First-principles data

Compound & Symmetry & Case & Method & Remark & Result \\
\hline
Ru & P63/mmc, #194 & [0001]-oriented step edge on the (10-10) face, monolayer-high step on the unreconstructed (3-1-20) vicinal surface, 6.7 Å wide terraces with closely spaced top two planes, PBEsol minimum-energy edge termination with 7-fold coordinated Ru as its least coordinated atom & PBEsol & the same calculation in r2SCAN+rVV10 missed its lab check & step energy per repeat unit along the edge 1126 meV; step formation energy β per unit length 265.9 meV/Å \\
AlRu & Pm-3m, #221 & [001]-oriented step edge on the (110) face, (320) vicinal, 10.5 Å terraces, step height 1 layer, no reconstruction, 2nd-lowest-energy edge termination (PBEsol, midpoint μ), min. CN = 8 at Ru, Al deficit 0.5 atoms/period vs bulk + terraces & r2SCAN+rVV10 on rescaled PBEsol geometries & this method missed its lab check; run without spin, though a magnetic state lies lower; the unreconstructed terrace may be unstable against steps & step energy per repeat unit at the midpoint of the pure-element chemical potential limits 1300 meV; E_step per unit length (μ midway between the pure-element limits) 436.0 meV/Å; formation energy per step period at the chemical potential of elemental ruthenium 949 meV; formation energy per step period at the chemical potential of elemental aluminum 1650 meV \\
Cu & Fm-3m, #225 & {100}-microfaceted close-packed step (A step) on the (111) surface, vicinal model: unreconstructed (335), single-height steps, terrace width = 8.0 Å & LDA on rescaled PBEsol geometries & the same calculation in r2SCAN+rVV10 missed its lab check & step energy per repeat unit along the edge 339 meV; step formation energy β per unit length 135.8 meV/Å \\
CoSi2 & - & {100}-microfaceted close-packed step (A step) on the (111) surface, fluorite structure, unreconstructed, full Si-Co-Si trilayer termination, stoichiometric single-layer step on vicinal (335), terrace width 11.9 Å, second most stable edge in PBEsol at midpoint chemical potentials, lowest-coordinated edge atom 5-fold Si & LDA on rescaled PBEsol geometries & the same calculation in r2SCAN+rVV10 missed its lab check & step energy per repeat unit along the edge 1278 meV; step formation energy β per unit length 341.7 meV/Å \\
Ir & Fm-3m, #225 & close-packed step with a triangular microfacet (type B) between (111) terraces, vicinal model: unreconstructed (331), single-height steps, terrace width = 5.5 Å & r2SCAN+rVV10 on rescaled PBEsol geometries & this method missed its lab check & step energy per repeat unit along the edge 679 meV; step formation energy β per unit length 249.4 meV/Å \\
Mo & Im-3m, #229 & [01-1] step (for a miscut toward (111)) on the (211) surface, vicinal model: unreconstructed (855), single-height steps, terrace width = 11.7 Å & LDA on rescaled PBEsol geometries & the same calculation in r2SCAN+rVV10 missed its lab check; depends on the convention for the terraces' area, here their perpendicular projection & step energy per repeat unit along the edge 351 meV; step formation energy β per unit length 79.7 meV/Å \\